formula	space group	method	remark	highest optical phonon frequency at Γ [cm-1]
TaNb2As	I-4, No. 82	PBEsol	without LO-TO splitting	290
SrFeRhAs2	I-4m2	PET-OMat-S (machine-learned potential)	without LO-TO splitting	266